Simulation summary

crystal	symmetry	system	functional	remark	result
Ti3Pt4Bi2Sb2	I-42m	(101) surface, ending in Pt over Sb, from the bulk band edges	r2SCAN	-	E_vac − E_CBM 3.95 eV
tetragonal BeSb2Si	#122	(101) surface, terminated by a half-occupied layer of Sb over Be, from the bulk band edges	r²SCAN+rVV10	-	E_vac − E_CBM 3.86 eV
orthorhombic La2NiSb	#62	(001) surface, terminated by La over Sb	r²SCAN+rVV10	-	γ_surf 1.01 J m⁻²
monoclinic ZrO2	P21/c	Al on Zr's site next to interstitial H	HSE06	shallow levels aren't counted	lowest stable q -2 e
tetragonal AuPt3Si4Sr2	#115	(001) surface, terminated by a half-occupied layer of Sr over Si	r2SCAN	-	E_vac − E_F 1.71 eV
orthorhombic GeTa2	#62	dilute Si solute	r2SCAN	it replaces Ge	enthalpy of dissolution per solute atom at saturation 0.15 eV; ΔV on adding the solute -1.9 Å³ per solute atom
monoclinic NaCuF3 (sodium trifluorocuprate)	#14	(111) surface, terminated by 2 F over F, from the bulk band edges	r2SCAN	-	E_vac − E_CBM 5.30 eV
tetragonal Ag5CsTe3	#136	Sb dopant on a Te site, site 8i at 0.18 0.61 0, in the growth that favours it most	r²SCAN+rVV10 with HSE06 band edges	-	formation energy for E_F in the middle of the band gap 0.57 eV
Pd0.746Ir0.254	#225	random alloy	r2SCAN	-	ΔE_mix 93.2 meV/atom; Ω (regular solution model) 0.492 eV per shared site; net spin magnetic moment per atom 0.13 μB/atom; calculated density 14.5 g/cm^3; volume in excess of the Vegard's law prediction -0.6 %
θ-aluminium oxide	#12	Ni interstitial migration, doubly positive, unpaired electrons: 2	HSE06	-	migration energy barrier along the [0 1 0] direction 0.53 eV
monoclinic P6Sb4Se18	#14	(100) surface, terminated by 2 Se over Se, from the bulk band edges	r²SCAN+rVV10	-	E_vac − E_CBM 3.96 eV
beta-Ga2O3	C2/m	vacancy of Ga next to a vacancy of O	r2SCAN	v_Ga–v_O can rearrange into a lower defect	metastable (1+/0) charge transition level above the VBM 0.21 eV